According to DFT-PBEsol, CsNaAsH (space group P3m1) has an effective mass of electrons of 0.23 mₑ.